Crystal	Symmetry	System	Functional	Remark	Result
Zn₃PCl₂I	No. 6	-	MACE-MPA-0+D3(BJ) (machine-learned potential)	-	lowest Γ-point phonon frequency excluding acoustic modes (imaginary reported as negative) 46.18 cm^-1
ZnRuGa	No. 47	keeping the MgRuGa lattice	r2SCAN meta-GGA	-	lowest Γ-point phonon frequency excluding acoustic modes (imaginary reported as negative) 92.94 cm^-1; e-ph coupling constant 0.325; electron MFP at 300 K 10.10 nm
MgYScPt₂	No. 119	(001) plane strained biaxially by +0.5%	DFT (PBEsol)	-	lowest Γ-point phonon frequency excluding acoustic modes (imaginary reported as negative) 66.76 cm^-1
ScTaO₄	No. 15	-	HSE06 hybrid DFT	-	lowest Γ-point phonon frequency excluding acoustic modes (imaginary reported as negative) 103.0 cm^-1
Sr₂Sn	No. 225	-	DFT (PBEsol)	-	lowest Γ-point phonon frequency excluding acoustic modes (imaginary reported as negative) 107.3 cm^-1
LaNiGe2Sn	I4mm	-	r2SCAN meta-GGA	-	lowest Γ-point phonon frequency excluding acoustic modes (imaginary reported as negative) 85.88 cm^-1
CaMn₂As₂	No. 164	(0001) plane strained biaxially by +1%	HSE06 hybrid DFT	not the ground state	lowest Γ-point phonon frequency excluding acoustic modes (imaginary reported as negative) 92.92 cm^-1
CsTlSe	No. 129	-	PET-OMAD-S (machine-learned potential)	-	lowest Γ-point phonon frequency excluding acoustic modes (imaginary reported as negative) -28.77 cm^-1
AlB2-type ZrB₂	-	+3% shear deformation between [0001] and [1-100]	DFT (PBEsol)	-	lowest Γ-point phonon frequency excluding acoustic modes (imaginary reported as negative) 439.0 cm^-1; e-ph coupling constant 0.115; electron MFP at 300 K 49.82 nm
GeBiTe3	R-3	on the lattice of SiBiTe3	rVV10	-	lowest Γ-point phonon frequency excluding acoustic modes (imaginary reported as negative) 26.35 cm^-1
Ca₂SnO₄	No. 55	(001) plane strained biaxially by +3%	AM05	-	lowest Γ-point phonon frequency excluding acoustic modes (imaginary reported as negative) 98.63 cm^-1
InAl3SbAs3	P3m1	+3% biaxial strain in the (10-10) plane	DFT (PBEsol)	-	lowest Γ-point phonon frequency excluding acoustic modes (imaginary reported as negative) 39.31 cm^-1
Cu₂Hg₂In₂TeS₅	No. 1	-	r2SCAN meta-GGA	-	lowest Γ-point phonon frequency excluding acoustic modes (imaginary reported as negative) 30.17 cm^-1
CdHg₂ZnS₄	No. 8	-	r2SCAN meta-GGA	-	lowest Γ-point phonon frequency excluding acoustic modes (imaginary reported as negative) 20.70 cm^-1
AgGa7	Fm-3m	-	DFT (PBEsol)	-	lowest Γ-point phonon frequency excluding acoustic modes (imaginary reported as negative) 28.97 cm^-1
Ni₄ZnAs₃	No. 187	-	DFT (PBEsol)	-	lowest Γ-point phonon frequency excluding acoustic modes (imaginary reported as negative) 84.19 cm^-1
Zn₂Hg₂SSeTe₂	No. 35	-	r2SCAN meta-GGA	-	lowest Γ-point phonon frequency excluding acoustic modes (imaginary reported as negative) 20.82 cm^-1
MoCu5	Cmmm	-	r2SCAN meta-GGA	-	lowest Γ-point phonon frequency excluding acoustic modes (imaginary reported as negative) -42.62 cm^-1
Si₄GeSn₃	No. 35	-	r2SCAN meta-GGA	-	lowest Γ-point phonon frequency excluding acoustic modes (imaginary reported as negative) 62.21 cm^-1
MgCdPt2In2	P-4m2	+1% biaxial strain in the (001) plane	r2SCAN meta-GGA	-	lowest Γ-point phonon frequency excluding acoustic modes (imaginary reported as negative) 72.99 cm^-1
Hg₂SeTe	No. 160	(11-20) plane strained biaxially by +4.5%	SG4	-	lowest Γ-point phonon frequency excluding acoustic modes (imaginary reported as negative) 19.92 cm^-1
Pb₄CGe₃	No. 115	-	HSE06 hybrid DFT	-	lowest Γ-point phonon frequency excluding acoustic modes (imaginary reported as negative) 29.41 cm^-1
Ca5Se4Te	I4/m	-	PET-OMat-S+D3(BJ) (machine-learned potential)	-	lowest Γ-point phonon frequency excluding acoustic modes (imaginary reported as negative) 73.95 cm^-1; average κ_L at 300 K 7.963 W m⁻¹ K⁻¹; lattice thermal conductivity perpendicular to the c axis at 300 K 7.206 W m⁻¹ K⁻¹; c-axis phonon thermal conductivity κ_ph at T = 300 K 9.479 W m⁻¹ K⁻¹; κ_l,avg (300 K, no isotope scattering) 8.333 W m⁻¹ K⁻¹
PbSe₂	No. 205	-	DFT-LDA	-	lowest Γ-point phonon frequency excluding acoustic modes (imaginary reported as negative) 16.31 cm^-1
BiSbSSe₂	No. 156	-	r2SCAN+D3(BJ)	-	lowest Γ-point phonon frequency excluding acoustic modes (imaginary reported as negative) 43.48 cm^-1
MoB₃	No. 166	(0001) plane strained biaxially by +1.6%	r2SCAN meta-GGA	-	lowest Γ-point phonon frequency excluding acoustic modes (imaginary reported as negative) 244.8 cm^-1
CsRbCa2As2	P4mm	-	DFT (PBEsol)	-	lowest Γ-point phonon frequency excluding acoustic modes (imaginary reported as negative) 45.48 cm^-1; mean clamped-ion dielectric constant 6.146; average κ_L at 300 K 1.339 W m⁻¹ K⁻¹; lattice thermal conductivity perpendicular to the c axis at 300 K 1.696 W m⁻¹ K⁻¹; c-axis phonon thermal conductivity κ_ph at T = 300 K 0.626 W m⁻¹ K⁻¹; κ_l,avg (300 K, no isotope scattering) 1.354 W m⁻¹ K⁻¹
Ir2ZnSi	P4/mmm	-	HSE06 hybrid DFT	-	lowest Γ-point phonon frequency excluding acoustic modes (imaginary reported as negative) 62.41 cm^-1
NaLaS2	R-3m	-	DFT (PBEsol)	-	lowest Γ-point phonon frequency excluding acoustic modes (imaginary reported as negative) 112.7 cm^-1
In3GaSe2S2	R3m	at 1.5 GPa	rVV10	-	lowest Γ-point phonon frequency excluding acoustic modes (imaginary reported as negative) 26.26 cm^-1
PbVAsO₆	No. 149	-	r2SCAN meta-GGA	doubtful	lowest Γ-point phonon frequency excluding acoustic modes (imaginary reported as negative) -122.8 cm^-1
PbSn₅Se₆	No. 12	-	SOGGA11	-	lowest Γ-point phonon frequency excluding acoustic modes (imaginary reported as negative) 56.52 cm^-1